formula; space group; method; formation energy [eV per atom]
La2PdCu3; Pmm2, No. 25; DFT-r2SCAN; -0.38
Pd4As3Se5; R3; DFT-r2SCAN; -0.35
Mg2PtAg; Fm-3m; DFT-r2SCAN; -0.58
Yb2Mn12P7; P-6, No. 174; DFT-r2SCAN; -0.74
C18H22N4O8; P-1; r2SCAN+rVV10; -0.34
MgNi2In4; R-3m; DFT-r2SCAN; -0.13
K3Sr2RhO6; C2/m, No. 12; DFT-r2SCAN; -1.84
Pr2Co2SiC; Immm, No. 71; DFT-r2SCAN; -0.41